Computed values

compound & space group & system & theory & result \\
\hline
V5O8 & Pbca & - & r2SCAN+U & maximum local moment m_max 1.55 μ_B; magnetization 0.81 T; abs((N_↑ − N_↓)/(N_↑ + N_↓)) at EF 100 %; ferromagnetic stabilization energy relative to the lowest competing magnetic order 5 meV per magnetic atom \\
tantalum silicide Ta4Si3 & I-43d & - & r²SCAN & volume 16.1 A^3/atom \\
GeLi10Ni4O11 & P-1 & - & r2SCAN+U & compression modulus 105 GPa \\
Co-Zn compound CoZn & P4/mmm & double counting: fixed, bands: pbesol, kelvin: 600 & PBEsol+DMFT at 600 K with a fixed double counting & smaller of the magnetic-ion shares of the valence and conduction band edge states in DMFT, taken as 0 when no gap exists or a wide band sets it 0.00 % \\
LiBa3RuNb4O15 & P-1 & - & r²SCAN & net magnetic moment μ 0.00 Bohr magnetons per atom \\
B6C8Mg3 & C2/c & - & HSE06 & calculated smallest valence-to-conduction band separation at the same k-point 1.57 eV \\
ScGaHfO5 & Cmc21 & - & r²SCAN & ΔEf -3.20 eV atom⁻¹ \\
nickel molybdenum oxide Ni2MoO6 & P1 & - & r2SCAN+U & E(trial's own order) − E(lowest order found, collinear or not) 0.0 meV per magnetic atom; energy gain of noncollinear order at fixed geometry 0.0 meV per magnetic atom; energy lowering from the most stable collinear to a non-collinear spin structure 0.0 meV per magnetic atom; noncoplanar energy gain ΔE vs. the lowest collinear or coplanar spin arrangement 0.0 meV per magnetic atom; stabilisation of the most favourable collinear or non-collinear magnetic structure with respect to FM 16 meV per magnetic atom; magnetization allowing for noncollinear spins 0.23 T \\
F6FeO6Ta3 & R3m & - & r2SCAN+U+rVV10 & maximum local moment m_max 4.03 μ_B; magnetization 0.00 T; ferromagnetic stabilization energy relative to the lowest competing magnetic order -6 meV per magnetic atom \\
lithium manganese molybdenum oxide LiMn2MoO4 & I4/mmm & - & r2SCAN+U & maximum local moment m_max 4.19 μ_B; magnetization 0.00 T; ferromagnetic stabilization energy relative to the lowest competing magnetic order -123.7 meV per magnetic atom \\
yttrium germanide Y7Ge & C2/m & - & r²SCAN & ΔEf -0.26 eV atom⁻¹ \\
Ca3OS4Ti & P-1 & - & r²SCAN & crystallographic density Dx 2.78 g/cm³; energy relative to the most stable decomposition products 47 meV per atom; cohesive energy (E_coh) 5.24 eV atom⁻¹ \\
Mg3SbP & P21/m & - & r2SCAN+rVV10 & net magnetic moment μ 0.00 Bohr magnetons per atom \\
Heusler Co2SnTi & Fm-3m & double counting: fixed, bands: pbesol, kelvin: 600 & PBEsol+DMFT at 600 K with a fixed double counting, paramagnetic & calculated paramagnetic-phase band gap from dynamical mean-field theory 0.0 eV; DMFT quasiparticle mass enhancement m*/mb 2.04; electronic specific heat coefficient γ per formula unit from dynamical mean-field theory 25.9 mJ/(mol K²); maximum persistent local moment μ_loc (one Cartesian component, paramagnetic DMFT) 0.55 μ_B; max. local √⟨m_z²⟩ (DMFT) 1.59 μ_B \\
Ca-Ag-Au compound Ca3Ag4Au3 & Pnma & - & r²SCAN & net magnetic moment μ 0.00 Bohr magnetons per atom \\
chromium sulfide chloride & I41/a & (112)-oriented surface & r2SCAN+rVV10 & γ_surf 0.65 J/m² \\